Calculated properties

compound & functional & log10 of the forward rate constant in s⁻¹ (200 °C) & log10 of the forward rate constant in s⁻¹ (300 °C) & log10 of the forward rate constant in s⁻¹ (400 °C) & log10 of the backward rate constant in s⁻¹ (300 °C, per site at unit coverages) \\
\hline
loss of a C atom from CHC(C)C* to the Ru(10-15) surface, leaving CHCC* + C* & harmonic transition-state theory on RPBE//rev-vdW-DF2 & 6.6 & 7.8 & 8.6 & -3.4 \\